Calculated properties

compound	symmetry	system	functional	remark	result
β-cristobalite SiO2	I-42d	+4.5% biaxial strain in the (100) plane	Tersoff (force field)	-	strain-induced change in total energy 28.65 meV atom⁻¹; average of the two in-plane principal stresses (tension taken as positive) 6.293 GPa
Zr2N	P4_2/mnm	-	PET-OMat-S (machine-learned potential)	-	cell volume per atom 16 A^3/atom
alpha-RbN3	-	-	DFT-PBEsol	-	lowest optical phonon frequency at Γ (imaginary shown as negative) 69.54 cm⁻¹; direction-averaged optical dielectric constant 2.598; direction-averaged n(0) 1.612; ne − no -0.212
Zr3S2Se4	R3	pressure: 0.5 GPa	rVV10	-	lowest optical phonon frequency at Γ (imaginary shown as negative) 61.18 cm⁻¹
NbSn3S8	P-3m1	-	rVV10	doubtful: the cell and its end members may not have kept one structure	mixing enthalpy with respect to P-3m1 SnS2 and P-3m1 NbS2 49.23 meV atom⁻¹
Al3As2Sb	I-4m2	biaxially strained by -1.5% in the (001) plane	DFT-r2SCAN	-	cell volume per atom 25 A^3/atom
K2Li2ZrTe4	C222	-	DFT-PBEsol	-	bulk elastic modulus 14 GPa
Ca2CdP2	P3m1	-	DFT-PBEsol	-	bulk elastic modulus 53 GPa
Ru3Si2	P-3m1	-	MS-PBEl	-	theoretical band-gap energy 0.0 eV
Zr2CoNi	P2_1/m	-	DFT-HSE06	-	lowest optical phonon frequency at Γ (imaginary shown as negative) 100.2 cm⁻¹
Mo2Si	I4/mcm	-	PET-MAD-S 1.6 (machine-learned potential)	-	maximum phonon frequency at Γ (simulation cell) 461.4 cm⁻¹
ZrSi3Ge4	R3m	-	DFT-HSE06	-	cell volume per atom 23 A^3/atom
SnGe	F-43m	+4.5% (001) biaxial strain, out-of-plane dimension fixed	DFT-r2SCAN	-	DOS near EF (about ±0.2 eV) 0.050 states/eV per atom; strain-induced change in total energy 40.91 meV atom⁻¹; average of the two in-plane principal stresses (tension taken as positive) 4.511 GPa
Pb3Hg2Se2Te3	R3m	-	DFT-r2SCAN	-	theoretical band-gap energy 0.0 eV
SnGe4Se6	C2/m	-	DFT-r2SCAN	-	DOS near EF (about ±0.4 eV) 0.254 states/eV per atom; maximum phonon frequency at Γ (simulation cell) 205.2 cm⁻¹; mixing enthalpy with respect to C2/m Sn5Se6 and C2/m Ge5Se6 -13.11 meV atom⁻¹
Rb2AsBr5	I4mm	-	DFT-PBEsol	-	cell volume per atom 36 A^3/atom
Au4Se4Br3Cl	P1	-	rVV10	-	bulk elastic modulus 24 GPa
YAlCO	R-3m	-	DFT-r2SCAN	-	cell volume per atom 13 A^3/atom
BaPdBiO6	P312	fixed BaPdSbO6 cell	DFT-PBEsol	-	DOS near EF (about ±0.2 eV) 0.951 states/eV per atom
Rb2PdS2	Immm	-	DFT (LDA)	-	cell volume per atom 25 A^3/atom
Cr2MoVN4	P3m1	+1.6% biaxial strain in the (0001) plane	DFT-r2SCAN	-	strain component in the direction normal to (0001) -0.724 %
AlB6N4P3	R3m	-	MACE-MPA-0 (machine-learned potential)	-	second-order elastic constant C44 94.60 GPa; VRH Poisson's ratio 0.313; polycrystalline longitudinal elastic wave velocity vl 10.70 km s⁻¹; transverse elastic wave velocity in the polycrystal 5.589 km s⁻¹; Debye temperature ΘD from the average sound velocity 897.5 K
GeSnS2Te2	P3m1	fixed TiSnS2Te2 cell	r2SCAN+D3(BJ)	without LO-TO splitting	maximum zone-center phonon frequency (no LO-TO splitting) 338 cm⁻¹
Si2CGe	Pmn2_1	[010] axis strained uniaxially by +1.2%	GFN1-xTB (tight binding)	-	cell volume per atom 16 A^3/atom